Computed values

interstitial N atom in the subsurface layers of the Ni/Si-terminated NiSi(010) slab, b < a < c, N adlayer at 10.4 nm⁻² (6/cell), most weakly held adatom, most stable site in the 2.15–4.3 Å depth range, coadsorbed atoms left on the surface / rev-vdW-DF2 / vibrational wavenumber of N in the frozen host (lowest of its three modes): 505 cm^-1 / intermediate frequency among the three frozen-host vibrational modes of the nitrogen atom: 557 cm^-1 / highest of the three vibrational frequencies of N (host atoms fixed): 662 cm^-1
an extra K atom in amorphous Ru37Ta37N26, relaxed from the largest voids, mean over sites / RPBE on r2SCAN geometries (remark: not checked against measurements; a learned potential made the glass) / solution energy relative to bulk K: 2.97 eV
HfSiO$_4$ in I4$_1$/amd, Al at the Si position neighboring Ti at the Hf position, charge 0, spin 1/2, about Cs symmetry, nucleus: Ti with 8 O at 1.93 to 2.31 Å, part of the defect, 2.12 Å from the atom with the most spin / DFT-HSE06 (remark: transition-metal guests' couplings missed their lab check) / isotropic HFCC of titanium-47: 2.90 MHz / axial component of the ⁴⁷Ti hyperfine tensor, (A∥ − a$_{iso}$)/2: -0.10 MHz
bare hexagonal La2O3(0001), C atom (in C2H5S; bonded to 3 H and C) of reacted EtSH (split into C2H5S (on La) and H (on O)), coverage 0.83 per nm² / r2SCAN on r2SCAN+rVV10 geometries (remark: other products may be lower) / net Bader charge of the carbon atom in the ground state: 0.03 e
bare monoclinic ZrO$_2$(001) substrate, ordered monolayer of the alcohol C8H18O (R-OH → RO* + H*, R = octyl, H* on a surface anion), 1-molecule cell, 3.73 molecules/nm² / rev-vdW-DF2 (remark: this kind of calculation missed its lab check; such changes were mostly too negative; the surface may rebuild to a lower form) / ΔΦ (vacuum level shift, no band bending): -1.17 eV
ordered Hf$_{0.5}$Zr$_{0.5}$O$_2$ in Pc, N at the O position neighboring Ta at the Hf position, polar orthorhombic phase, Hf and Zr in alternate (001) planes, charge +2, on the O site with 2 Hf at 2.04 to 2.13 Å and 1 Zr at 2.17 Å, atom: N with 1 O at 1.55 Å, 1 Ta at 2.13 Å, 1 Hf at 2.18 Å and 1 Zr at 2.33 Å, part of the defect / r2SCAN ΔSCF (remark: such values missed their lab check) / N 1s XPS chemical shift vs. N on the O site (q = -1): 3.16 eV / N 1s BE shift due to initial-state effects, relative to the N-on-O defect at q = -1: 2.91 eV / core-hole screening contribution to the N 1s binding-energy shift with respect to substitutional N_O with charge -1: 0.25 eV
Ta site occupied by Al in a stack of amorphous Ta$_2$O$_5$ between two TiN(001) contacts with an extra 5.2 O per nm², in amorphous Ta$_2$O$_5$, 10.0 Å from the outermost electrode layer at interface 1, site with 7 O nearest neighbours, areal density 8.6×10¹³ cm⁻² / LAK (remark: one site in one model; includes a wider rearrangement of the stack; a lone defect's would differ; not checked against measurements) / formation energy at the electrode's Fermi level (against fcc Al and bcc Ta): 1.44 eV
amorphous phase of In-Ga-Zn-O with 1:3:6 cation stoichiometry, H atom (neighbours Zn at 1.63 Å (which has 2 O), Zn at 1.69 Å (3 O); nearest O at 2.59 and 2.66 Å) at an O vacancy holding one H (charge 0; as H on metal; the missing O was bonded to 1 Ga and 3 Zn; nearest metals Zn at 1.6 Å, Ga at 1.8 Å, Zn at 2.2 Å, Zn at 2.7 Å and Zn at 3.5 Å) / LAK on r2SCAN geometries (remark: a learned potential made the glass; this form is never the stable one in HSE06) / s-projected atomic spin population (PAW sphere): 0.038 electrons
bare Rh(111), band of the bend of CH bonded to two C and Rh (mixed with the C-C stretch of CH bonded to two C and Rh; the 3rd highest in wavenumber of 6 such; 2 modes per cell) at the reacting site before the step C5H5* + H* → CpH (earlier: CpH dissociates at a bond to H), 1.0 nm² cell / r2SCAN+rVV10 (remark: not checked against measurements) / IR intensity per cell with the field normal to the surface: 0.4 km/mol
added fluorine atom in amorphous Ta$_{50}$C$_{25}$N$_{25}$, ensemble average over cells, no zero-point contribution / DFT-r2SCAN (remark: not checked against measurements; a site's energy may be too low, if the glass itself settled; a most stable site has a host atom moved to another place, and a lower one may have been missed; the glass itself settled at a site, which makes this unsure; a learned potential made the glass) / dissolution energy per atom from gaseous F$_2$ at the most stable site: -3.90 eV
amorphous phase of In-Ga-Zn-O with 5:1:6 cation stoichiometry, O atom (bonded to 1 In, 1 Ga and 1 Zn; to 2 In, 1 Ga and 1 Zn without the defect; 3.43 Å from the defect) at two interstitial H from a split H2 (charge 0; as one H on metal and a hydroxyl; the metals nearest to either H are Zn at 1.7 Å, Zn at 1.8 Å, In at 2.7 Å, Zn at 2.7 Å and Zn at 2.7 Å) / DFT-r2SCAN (remark: not checked against measurements; a learned potential made the glass; with the core hole its sign may differ) / initial-state O 1s core-level binding energy shift relative to the O average in the defect-free film: 0.00 eV / O 1s binding energy shift in the initial-state approximation, relative to the same atom without the defect: -0.20 eV
(111) CaF$_2$ surface, reaction Ca* + 2 F* + SiI4(g) → Ca vacancy + CaFI(g) + SiFI3(g) at a top Ca atom (originally bonded to 7 F), in-plane supercell area: 1.52 nm2 / rev-vdW-DF2//r2SCAN+rVV10 (remark: r2SCAN+rVV10 missed its lab check on which materials etch) / ΔE$_{rxn}$ per atom removed (overall reaction): 5.20 eV
an extra Mg atom in amorphous Ti35Al15N50, relaxed from the largest voids, mean over sites / DFT-r2SCAN (remark: a learned potential made the glass) / Bader charge of Mg at the transition state of the easiest hop: 1.67 e / volume assigned to magnesium by Bader partitioning at the transition state of the lowest-activation-energy hop: 5.3 Å3 / Mg magnetic moment at the saddle point of the easiest hop: 0 μB / nearest-neighbor distance of Mg at the saddle point of the lowest-barrier hop: 2.02 angstrom
reaction Mo(PhEt)2* → Mo(PhEt)* + PhEt* on Mo(110) precovered with 9.1 CO per nm², 1.75 nm² cell, PhEt: ethylbenzene / harmonic transition-state theory on RPBE//rev-vdW-DF2 (remark: the path may rise further; any barrier to entering the layer is left out; only an estimate, as no saddle converged; may be too fast, as any rise to the separated fragments isn't counted) / log10 γ (reaction probability per gas-phase collision with the surface, no blocking by the layer, 300 °C): -32.6
BN in F-43m, Cu on B's site, charge -1, spin 1/2, about Cs symmetry, nucleus: N with 3 B at 1.49 to 1.51 Å and 1 Cu at 1.82 Å, 1.82 Å from the atom with the most spin / r2SCAN on HSE06 geometries (remark: in a test radical the isotropic part was over 25% off the all-electron value) / a$_{iso}$(¹⁴N): 5.79 MHz / axial part b of the ¹⁴N hyperfine interaction (A∥ = a$_{iso}$ + 2b): 4.73 MHz
non-plasma ALD of iridium on (211)-oriented iridium with O$_2$ dosed after each (MeCp)Ir(CHD) pulse, doses: 10 Pa for 2 s then 100 Pa for 10 s, with 5 s purges, chd: 1,3-cyclohexadiene / a mean-field microkinetic model on rev-vdW-DF2 (worse than guessing on published processes) (remark: this model missed its lab check; every site acts as a step edge in the model; the precursor already loosens a ligand as it lands; the model has no sink for the precursor's carbon, so any that stays limits growth; crowding rests on a rough rule; by-products leave only because the model's crowding weakens their binding; self-limited growth; the outcome rests on a by-product's vapour pressure, which is very unsure; growth that counts as self-limited may still rise with the dose) / net growth per cycle (GPC) of Ir at 400 °C: 27 atoms/nm²
an O vacancy near the interface of amorphous La2O3 on amorphous HfO2, 1.3 Å into the amorphous HfO2 from interface 1, at a site bonded to 3 Hf + 1 La / DFT-HSE06 (remark: one site in one model; a metastable level; a nearby site is lower; a lower state of another sort isn't counted; includes a wider rearrangement of the stack; this method missed its lab check) / ε(+1/0) − E$_{VBM}$, a-La$_2$O$_3$: 3.41 eV / E$_{CBM}$(a-La$_2$O$_3$) − ε(+1/0): 1.31 eV / ε(+1/0) − E$_{VBM}$, a-HfO$_2$: 4.09 eV / E$_{CBM}$(a-HfO$_2$) − ε(+1/0): 1.46 eV
S at the site of a nitrogen dangling bond with three Ga neighbours, near the interface of Si$_3$N$_4$ grown on the polar faces of GaN, 1.0 Å from the Si$_3$N$_4$/N-face GaN(000$\bar{1}$) interface (interface 2), on the GaN side / DFT-HSE06 (remark: one site in one model; the carrier is trapped on other atoms nearby; this method missed its lab check) / thermodynamic charge transition level ε(+2/+1) referenced to the GaN valence band maximum: 0.69 eV
the aqueous cleavage of the Si-N bond of Si(NH2)(OH)2-N(SiH3)2 (a cluster model of silicon nitride) by H2F3⁻, 3 further explicit waters, etchant at 1 mol/L, associative path / ωB97M-V/SMD//B3LYP-D4 (remark: this method missed its lab check; probably overstates the barrier, as another protonated group would leave first; ωB97M-V's Si-N barriers are far below those from measured etch rates) / ΔG‡ at 25 °C (maximum rise in G from the reactants or any prior on- or off-path minimum): 32.4 kJ mol⁻¹ / log10 of the pseudo-first-order Eyring rate constant per bond in s⁻¹ at 25 °C and 1 mol/L etchant: 7.1
Mn substituting for Al at the coincidence interface of Al-terminated θ-CuAl2(001) with Ta-terminated WC-type TaN(0001), substituting for Al 3.6 Å from the interface plane, one solute atom per 1.08 nm², matched at 3:15 surface cells, rotated by 15°, TaN strained by 0.1% and -3.7% / DFT-r2SCAN (remark: not checked against measurements; an idealized interface, with no sites tried inside the TaN) / bulk-to-segregation-site energy difference for the solute, substitutional in bulk CuAl$_2$ as reference (negative = exothermic segregation): -0.16 eV
one Sc atom on a free-standing trigonal-prismatic (1H) MoTe$_2$ monolayer missing one Te atom from its upper face / rev-vdW-DF2 on r2SCAN+rVV10 geometries (remark: the same calculation in r2SCAN+rVV10 missed its lab check) / adsorption energy at the most stable site, relative to the isolated atom (positive = bound): 5.17 eV / E$_{TS}$ (through-sheet penetration, free atom = 0): -1.84 eV / energy of the most strongly bound site measured from the adatom state on the pristine sheet: -3.46 eV / transition-state energy for passing through the sheet, relative to an adatom on the pristine sheet: -0.13 eV
amorphous In-Ga mixed oxide with a molar In-to-Ga ratio of 3:1, O atom (bonded to 3 In; 2.67 Å from the defect) at an O vacancy with one H 2.6 Å away (charge -1; as H on metal; the missing O was bonded to 3 In; the metals nearest to the vacant site are In at 1.6 Å, In at 2.2 Å, In at 2.5 Å, In at 2.8 Å and Ga at 3.0 Å) / DFT-r2SCAN (remark: not checked against measurements; a learned potential made the glass; it may ionize in a larger cell; metals trap two of the electrons, and in HSE06 such forms are almost never as stable as charge +1; without the cell's charged background, about 0.2 eV higher per unit of positive charge; with the core hole its sign may differ) / initial-state O 1s core-level binding energy shift relative to the O average in the defect-free film: -0.27 eV / O 1s binding energy shift in the initial-state approximation, relative to the same atom without the defect: 0.05 eV
LiTaO3 in R3c, (10-11) surface, LiNbO3-type structure, 16.9 Å slab, relaxed in the 1×1 cell, a corrugated cut whose sides interlock by 0.60 Å, with O outermost on both sides, on one of the slab's two faces, for the O atom 2.00 Å below the outermost atom / DFT-r2SCAN (remark: may depend on the slab's thickness; the slab may have begun to change phase, so it may depend on the thickness) / atomic displacement along the outward surface normal from the bulk-truncated position: 0.07 angstrom / lateral displacement relative to the bulk-terminated position: 0.26 angstrom / Bader charge: -1.24 e / minimum O-Ta distance: 1.871 angstrom
a-InGaZnO$_4$ (cooling rate 270 K/ps), O atom (of those within 4 Å) whose 1s level changes most at an O vacancy (charge +2) / HSE06 ΔSCF on r2SCAN geometries (remark: not checked against measurements; a learned potential made the glass; without the cell's charged background, about 0.2 eV higher per unit of positive charge; some sites aren't minima in HSE06; some sites include a lasting rearrangement of the glass) / mean O 1s core-level binding-energy shift over 34 sites (relative to the O mean in the defect-free film): 0.62 eV / O 1s core-level shift (CLS) from the mean O 1s BE of the defect-free film, minimum across 34 sites: -1.00 eV / XPS binding-energy shift of O 1s from the oxygen average in the defect-free film (highest value among 34 sites): 1.47 eV